Calculated properties

GGA-PBEsol run on tetragonal LaSi₂NbO₈ [I4̄m2] (remark: without LO-TO splitting) finished: ω_max(Γ) = 1031 cm-1
PET-OMat-S (machine-learned potential) run on orthorhombic Ni₂AuSn [Cmcm] (remark: without LO-TO splitting) finished: ω_max(Γ) = 222 cm-1
SevenNet-l3i5 (machine-learned potential) run on rhombohedral InAlO₃ [R3c] (remark: without LO-TO splitting) finished: ω_max(Γ) = 669 cm-1
GGA-PBEsol run on orthorhombic ordered In₀.₅Ga₀.₅S [Pmn2₁] (remark: without LO-TO splitting) finished: ω_max(Γ) = 362 cm-1
PET-OMat-S (machine-learned potential) run on monoclinic Co₂AgCu₄ [C2/m] (remark: without LO-TO splitting) finished: ω_max(Γ) = 250 cm-1
SevenNet-l3i5 (machine-learned potential) run on TaNbW2Mo2 [Amm2] (remark: without LO-TO splitting) finished: ω_max(Γ) = 210 cm-1
PET-OMat-S (machine-learned potential) run on monoclinic NbReSi₄ [C2/m] (remark: without LO-TO splitting) finished: ω_max(Γ) = 418 cm-1
GGA-PBEsol run on orthorhombic ordered RuP₀.₅As₀.₅ [Pmn2₁] (remark: without LO-TO splitting) finished: ω_max(Γ) = 373 cm-1
PET-MAD-S 1.6 (machine-learned potential) run on orthorhombic ordered W₀.₅Mo₀.₅Si₂ [Cmme] (remark: without LO-TO splitting) finished: ω_max(Γ) = 440 cm-1
MACE-MPA-0 (machine-learned potential) run on hexagonal TiMoN₂ [P6̄m2] (remark: without LO-TO splitting) finished: ω_max(Γ) = 514 cm-1
MACE-MPA-0 (machine-learned potential) run on trigonal TaNb₂Ru₉ [P3̄m1] (remark: without LO-TO splitting) finished: ω_max(Γ) = 189 cm-1
GGA-PBEsol run on hexagonal HfMoN₂ [P6̄m2] (remark: without LO-TO splitting) finished: ω_max(Γ) = 551 cm-1
PET-OMAD-S (machine-learned potential) run on hexagonal ordered Hg₀.₅Zn₀.₅Se [P6₃mc] (remark: without LO-TO splitting) finished: ω_max(Γ) = 226 cm-1
GGA-PBEsol run on rhombohedral PbCdTe₂ [R3̄m] (remark: without LO-TO splitting) finished: ω_max(Γ) = 111 cm-1
PET-OMAD-S (machine-learned potential) run on tetragonal AgCuIn₄ [I422] (remark: without LO-TO splitting) finished: ω_max(Γ) = 180 cm-1
MACE-MPA-0 (machine-learned potential) run on trigonal RuCoNi [P3m1] (remark: without LO-TO splitting) finished: ω_max(Γ) = 240 cm-1
PET-MAD-S 1.6 (machine-learned potential) run on monoclinic ordered NaBiS₁.₅Te₀.₅ [Cm] (remark: without LO-TO splitting) finished: ω_max(Γ) = 234 cm-1
PET-OMAD-S (machine-learned potential) run on orthorhombic TaW₂Mo₂ [Fmm2] (remark: without LO-TO splitting) finished: ω_max(Γ) = 240 cm-1
GGA-PBE run on tetragonal CaSc₂CO₂ [I4/mmm] (remark: without LO-TO splitting) finished: ω_max(Γ) = 668 cm-1
SevenNet-l3i5 (machine-learned potential) run on orthorhombic CdHgZnTe₃ [Imm2] (remark: without LO-TO splitting) finished: ω_max(Γ) = 164 cm-1
MACE-MPA-0 (machine-learned potential) run on rhombohedral Ni₂AuAlSb₂ [R3m] (remark: without LO-TO splitting) finished: ω_max(Γ) = 232 cm-1
PET-MAD-S 1.6 (machine-learned potential) run on rhombohedral PdCoOSe [R3m] (remark: without LO-TO splitting) finished: ω_max(Γ) = 584 cm-1
GGA-PBE run on orthorhombic ordered TaAs₀.₅P₀.₅ [Imm2] (remark: without LO-TO splitting) finished: ω_max(Γ) = 377 cm-1
PET-OMat-S (machine-learned potential) run on monoclinic RuCoSi₂ [P2₁] (remark: without LO-TO splitting) finished: ω_max(Γ) = 442 cm-1